## SrMg4Au2 [P42/mnm]
r²SCAN results
density of states at the Fermi energy including spin-orbit interaction: 0.40 per eV per atom

## V12IrSn3 [Pmmm]
r²SCAN results
density of states at the Fermi energy including spin-orbit interaction: 0.88 per eV per atom

## La2BiAs [P63/mmc]
r²SCAN+rVV10 results
density of states at the Fermi energy including spin-orbit interaction: 0.20 per eV per atom

## K3NiNp2O9 [P-3m1]
r²SCAN+U results
density of states at the Fermi energy including spin-orbit interaction: 0.74 per eV per atom

## Hf3Pd4Zn4 [Immm]
r²SCAN results
density of states at the Fermi energy including spin-orbit interaction: 0.60 per eV per atom

## WMnPd14 [P4/mmm]
r²SCAN results
density of states at the Fermi energy including spin-orbit interaction: 0.87 per eV per atom

## CuMnSb2Se5 [Cmc21]
r²SCAN+rVV10 results
density of states at the Fermi energy including spin-orbit interaction: 0.33 per eV per atom

## La3Mg7Sn4 [C2/m]
r²SCAN results
density of states at the Fermi energy including spin-orbit interaction: 0.29 per eV per atom

## TaPt2 [I4/mmm]
r²SCAN results
density of states at the Fermi energy including spin-orbit interaction: 0.40 per eV per atom
E_coh (SOC): 6.73 eV per atom

## W5Mo6Al [Immm]
r²SCAN results
density of states at the Fermi energy including spin-orbit interaction: 0.66 per eV per atom

## EuAcMg2 [P4/mmm]
r²SCAN results
density of states at the Fermi energy including spin-orbit interaction: 0.73 per eV per atom

## NiAs-type CrSb
r²SCAN results
density of states at the Fermi energy including spin-orbit interaction: 0.38 per eV per atom

## Hf2Pd3Au [P4mm]
r²SCAN results
density of states at the Fermi energy including spin-orbit interaction: 0.29 per eV per atom

## La2Ag3Au2 [C2/m]
r²SCAN results
density of states at the Fermi energy including spin-orbit interaction: 0.57 per eV per atom

## NiAgSn2 [P-3m1]
r²SCAN results
density of states at the Fermi energy including spin-orbit interaction: 0.38 per eV per atom

## Zr3PtP [Cmcm]
r²SCAN results
density of states at the Fermi energy including spin-orbit interaction: 0.47 per eV per atom
E_coh (SOC): 6.18 eV per atom

## Mg11Ir2 [I-43m]
r²SCAN results
density of states at the Fermi energy including spin-orbit interaction: 0.42 per eV per atom
E_coh (SOC): 2.66 eV per atom

## AcMgSnH [P4/nmm]
r²SCAN results
density of states at the Fermi energy including spin-orbit interaction: 0.04 per eV per atom

## AgTaTe4 [P-1]
r²SCAN+rVV10 results
density of states at the Fermi energy including spin-orbit interaction: 0.18 per eV per atom

## CaPd2Bi [Fm-3m]
r²SCAN results
density of states at the Fermi energy including spin-orbit interaction: 0.45 per eV per atom

## Hf3Rh2Pd2 [C2/m]
r²SCAN results
density of states at the Fermi energy including spin-orbit interaction: 0.47 per eV per atom

## Co3Ta2Se8 [Pbam]
r²SCAN results
density of states at the Fermi energy including spin-orbit interaction: 0.20 per eV per atom

## Hf4GePN2 [P-6m2]
r²SCAN results
density of states at the Fermi energy including spin-orbit interaction: 0.24 per eV per atom

## Au3Ge [I4/mmm]
r²SCAN results
density of states at the Fermi energy including spin-orbit interaction: 0.25 per eV per atom

## Th5PSe4 [I4/mmm]
r²SCAN+rVV10 results
density of states at the Fermi energy including spin-orbit interaction: 0.63 per eV per atom

## CaPd2Pt3 [P6/mmm]
r²SCAN results
density of states at the Fermi energy including spin-orbit interaction: 0.59 per eV per atom

## ScRhPtIn [I-4m2]
r²SCAN results
density of states at the Fermi energy including spin-orbit interaction: 0.26 per eV per atom

## SrAu4Sn [F-43m]
r²SCAN results
density of states at the Fermi energy including spin-orbit interaction: 0.23 per eV per atom

## PaNp2S3 [C2/m]
r²SCAN results
density of states at the Fermi energy including spin-orbit interaction: 0.72 per eV per atom

## YMg2Au [Cmcm]
r²SCAN results
density of states at the Fermi energy including spin-orbit interaction: 0.58 per eV per atom

## Ta4Fe3 [P6/mmm]
r²SCAN results
density of states at the Fermi energy including spin-orbit interaction: 0.77 per eV per atom
E_coh (SOC): 6.34 eV per atom

## La6SiAs2Te3 [C2/m]
r²SCAN+rVV10 results
density of states at the Fermi energy including spin-orbit interaction: 0.39 per eV per atom